Simulation summary

* FePd3 (R-3m), (11-20) surface, 8.2 Å film: HSE (remark: doubtful: it includes the strain energy of another functional's geometry) surface energy per unit area 1.5 J/m^2
* GaInAsSb (110) surface (P4mm), 10.8 Å thick layer: GGA-PBEsol E_vac − EF 4.3 eV
* Ta2FeS6 (C2/m), neutral S monovacancy (VS) (site 2 of 3), 27-atom supercell, referenced to the pure elements: DFT-LDA (remark: doubtful: it includes the strain energy of another functional's geometry) formation energy 3.0 eV
* Zr3TaSe8 (R-3m), sheet, 2 layers: r2SCAN+rVV10 DOS within ~0.2 eV of EF 0.357 states/eV per atom
* Zn2MoTiZr2 (Cmmm): r²SCAN incompressibility 125 GPa
* MoSi2 (Pnma), (001) surface, 16.7 Å film: r²SCAN E_vac − EF 3.7 eV [experiment: MoSi2 (I4/mmm): work function 4.73 eV]
* indium dibromide (InBr2) (Pnna), (001)-oriented surface, 5.2 Å thick layer: HISS computed Eg^dir 4.325 eV
* BaSr2Si3O9 (R3m): r²SCAN mean atomic volume 11 Å³ per atom
* CsCaHF2 (P4/mmm), Ba substituting for Cs, 1 in 8: GGA-PBEsol energy of substitution 1.2 eV
* GaAu2Y3Mg3 (P-62m), neutral Ga self-interstitial (Ga_i), simulation box of 27 atoms: GGA-PBEsol DOS within ~0.4 eV of EF 0.571 states/eV per atom
* ZnCoY2 (Fm-3m): DFT-LDA DOS within ~0.2 eV of EF 0.745 states/eV per atom, average band velocity magnitude at EF 4.211 10⁵ m/s
* AlPd3Sr2Si4 (P-4m2), neutral Al self-interstitial (Al_i), simulation box of 30 atoms: r²SCAN DOS within ~0.4 eV of EF 0.316 states/eV per atom
* Zr3Rh2AuAl3 (P-62m): GGA-PBEsol mean atomic volume 17 Å³ per atom
* ZnAu4 (10-11) surface (R-3m), 10.0 Å thick layer: GGA-PBEsol E_vac − EF 4.9 eV
* VPd2Au (R3m), (11-20) surface, 6.9 Å film: r²SCAN E_vac − EF 4.5 eV
* GaScN2 (010) surface (C2/m), 7.7 Å thick layer: r2SCAN+rVV10 (remark: doubtful: the cell's symmetry or starting geometry may have kept it from a lower structure) ionization potential 4.2 eV